Calculated properties

- a-InGaZnO4 at a low density of 5.24 g/cm³, O atom (bonded to 2 In and 2 Zn; 3.04 Å from the defect) at an O vacancy holding two H (charge 0; as two H on metals; the missing O was bonded to 2 Ga and 1 Zn; nearest metals Ga at 1.7 Å, Ga at 1.9 Å, Zn at 3.4 Å, In at 3.9 Å and Ga at 4.1 Å): r2SCAN (remark: not checked against measurements; a learned potential made the glass; with the core hole its sign may differ) ΔE_B(O 1s, initial state) with respect to the pristine-film O average 0.27 eV, ΔE_B(O 1s, initial state) with respect to the same site in the defect-free cell -0.23 eV